We ran transition-state theory on optB88-vdW//r2SCAN+rVV10 (no better than guessing on published processes) on the initial uptake of bis(ethylcyclopentadienyl)ruthenium after the inhibitor 3-hexyne (100 Pa; a layer with a one-molecule gap in each cell wherever it stays) on bare Ru(0001) versus β-Si3N4(0001) with 6.0 OH and 6.0 NH per nm² (precursor at 10 Pa) (remark: r2SCAN+rVV10 missed its lab check on sticking probabilities; first steps on ideal surfaces, not a film's selectivity; the slab has a lower form; this approach missed its lab check on selectivity; uptake on Ru(0001) is rough) and found that its base-10 logarithm of the Ru(0001)-to-hydroxylated-Si3N4 uptake rate ratio at 150 °C is 13.5, its base-10 logarithm of the Ru(0001)-to-hydroxylated-Si3N4 uptake rate ratio at 250 °C is 9.6 and its base-10 logarithm of the Ru(0001)-to-hydroxylated-Si3N4 uptake rate ratio at 350 °C is 7.0.